SiO2(101) (α-cristobalite, 4.9 single silanols/nm²), band of the bend of OH bonded to Si and Sn (one mode per cell) at the reacting site after the step Sn-O-H* + HfCl4 → Sn-O-HfCl3* + HCl (earlier: SnCl4 binds at O-H and loses Cl as HCl, then H2O replaces the grafted group's Cl with OH, releasing HCl (three times)), computational cell 1.6 nm² in area; DFT-PBEsol (remark: not checked against measurements; the product may have lower forms; rough, from few k-points); infrared intensity (per cell, summed over both in-plane directions) 140 km/mol
(110)-oriented silicon with hydrogen surface termination outside the reaction site, band of the bend of SiH bonded to Ge and two Si (2 modes per cell) beside the reacting site before the step B2H6(g) → BH3* + BH3(g) (at two bonded surface atoms (bare Ge and bare Ge)), computational cell 1.3 nm² in area; r2SCAN+rVV10 (remark: not checked against measurements); infrared intensity (per cell, field normal to the surface) 1.3 km/mol
amorphous InGaZnO4 with 6.9 OH/nm², band of the bend of OH bonded to Ga and In (the lower in wavenumber of 2 such; one mode per cell) at the reacting site before the step O-H* + O-SiH3* → (O)2SiH2* + H2 (earlier: SiH3(NiPr2) binds at O-H and loses NiPr2 as HNiPr2), computational cell 1.2 nm² in area; rev-vdW-DF2 (remark: not checked against measurements; one small patch, and a learned potential made the glass; less sure, as it couples to atoms that were held); infrared intensity (per cell, field normal to the surface) 9.2 km/mol
β-Si3N4(0001) with surface densities of 6.0 nm⁻² for NH2 and 6.0 nm⁻² for NH, band of the C-O stretch of CO bonded to Ru (the higher in wavenumber of 2 such; one mode per cell) at the reacting site after the step Ru(chd)(CO)3 → Ru(chd)(CO)2* + CO (chd = 1,3-cyclohexadiene), computational cell 1.5 nm² in area; DFT-PBEsol (remark: not checked against measurements; the product may have lower forms); infrared intensity (per cell, field normal to the surface) 0.6 km/mol